Calculated properties

Zr$_{3}$Ir$_{2}$Cu (space group Cmmm), under uniaxial strain of -4.5% in the [001] direction by DFT (PBEsol) → atomic volume 17 Å3/atom
CsRbSrH$_{4}$ (space group Cmcm) by HSE06 hybrid DFT → computed electronic band gap 3.9 eV
LuCo (space group Pm$\bar{3}$m) by PBEsol+SOC → computed electronic band gap 0.0 eV
BaCaMnCoO$_{5}$ (space group I4/mmm), +2% strain along the [001] axis, no transverse cell relaxation by MACE-MPA-0 (machine-learned potential) → strain energy 2.252 meV atom⁻¹, uniaxial stress (tension positive) 2.713 GPa